Task: estimate the DFT (r2SCAN) result for Y2Se2Te (No. 71) (remark: doubtful).
Answer: reciprocal of the direction-averaged inverse hole effective mass 0.585 m0